With r²SCAN, we obtain for Cu [Fm-3m, No. 225] (fully relaxed (111)[1-10] shear deformation) a Cu–Cu distance for the most elongated Cu–Cu neighbor pair under 0% shear strain of 2.527 Å, a Cu–Cu distance for the most elongated Cu–Cu neighbor pair under 1.4% shear strain of 2.540 Å, a Cu–Cu distance for the most elongated Cu–Cu neighbor pair under 3.5% shear strain of 2.562 Å, a Cu–Cu distance for the most elongated Cu–Cu neighbor pair under 7% shear strain of 2.602 Å, a Cu–Cu distance for the most elongated Cu–Cu neighbor pair under 10.5% shear strain of 2.646 Å and a Cu–Cu distance for the most elongated Cu–Cu neighbor pair under 12.2% shear strain of 2.670 Å.